At the r2SCAN+SOC level, the (010) surface of La3Pd2Sn4 in C2/m (9.4 Å film) shows a work function of 3.6 eV. At the PBEsol level, a (11-20)-oriented Mn3N surface in P-6m2, #187 (7.7 Å thick) (remark: doubtful) shows a work function of 4.1 eV. At the PBEsol level, a (11-20)-oriented Zn2CuAg surface in R-3m, #166 (6.9 Å thick) shows a work function of 4.3 eV. According to SOGGA, a (10-11)-cut slab of In4AuNi2 (thickness ≈ 7 Å, indices referred to the ordered cell) has a work function of 4.0 eV. At the HSE06 level, a (010)-cut slab of PdMgF4 (t_film ≈ 13 Å, surface ∥ parent {110}_tet, Cl replacing the outermost F) shows a work function of 7.3 eV. At the r²SCAN level, a (11-20) film of CaAuAs (about 11 Å thick (on the ordered crystal's own axes), with Sb for the outermost As) shows a work function of 3.8 eV. According to r2SCAN+D3(BJ)-ATM, a (10-10)-oriented SnAuSc surface in P63mc, #186 (11.8 Å thick) has a work function of 4.6 eV. At the EV93 level, a (10-11)-oriented Rh6Nb7 surface in R-3m, #166 (13.3 Å thick) shows a work function of 3.7 eV.